Simulation summary

Formula, Space group, Functional, Density of electronic states g(E) within roughly 0.2 eV on either side of the Fermi level [states/eV per atom]
Mg2ZrAg, I4/mmm, r²SCAN, 0.432